formula; case; theory; remark; Schottky barrier for electrons Φ_Bn (P away from the contact) [eV]; n-type Schottky barrier with polarisation pointing towards the interface [eV]; hole barrier height for polarization directed away from the interface [eV]; hole barrier height for polarization directed toward the interface [eV]
MFM capacitor at V = 0 (film: Pca21 Hf0.5Zr0.5O2 (001), both electrodes: Mo (110)); 8 cation planes thick, ordered alloy, bcc Mo strained to fit the film, abrupt single-domain model, polarization counted from cubic fluorite, with Ta in place of all the outermost cations and 1/2 O added for each outermost cation at its top interface, polarized away from the top interface; TASK on r²SCAN+rVV10 geometries; the same calculation in HSE06 missed its lab check; 2.39; 1.79; 2.97; 3.57
MFM capacitor at V = 0 (film: Pca21 Hf0.5Zr0.5O2 (001), both electrodes: W (110)); 8 cation planes thick, ordered alloy, bcc W strained to fit the film, abrupt single-domain model, polarization counted from cubic fluorite, with W in place of all the outermost cations and 1 O added for each outermost cation at its top interface, polarized toward the top interface; HSE06 band edges on the r²SCAN+rVV10 line-up; this method missed its lab check; 2.00; 1.83; 3.78; 3.94
P4mm BaTiO3(001) ferroelectric capacitor with RuO2-terminated SrRuO3(001) top and bottom electrodes in short circuit; 17 cation planes thick, ending in BaO, cubic perovskite SrRuO3 strained to fit the film, abrupt single-domain model; PBEsol on r²SCAN+rVV10 geometries; "the same calculation in HSE06 missed its lab check; sensitive to spin; a band edge may be pinned at the Fermi level"; 0.78; 0.10; 1.02; 1.71
a shorted capacitor of tetragonal (P4mm) PbTiO3 (001) between Pt(001) electrodes; 25 cation planes thick, ending in TiO2, fcc Pt strained to fit the film, abrupt single-domain model; PBEsol with a finer k-mesh on r²SCAN+rVV10 geometries; "the same calculation in HSE06 missed its lab check; a band edge may be pinned at the Fermi level"; 0.72; 0.26; 0.97; 1.43
MFM capacitor at V = 0 (film: Pca21 Hf0.5Zr0.5O2 (111), both electrodes: Ru (0001)); 6 cation planes thick, ordered alloy, at +2% biaxial strain, hcp Ru strained to fit the film, abrupt single-domain model, polarization counted from cubic fluorite; LDA on r²SCAN+rVV10 geometries; the same calculation in HSE06 missed its lab check; 1.52; 1.69; 2.38; 2.22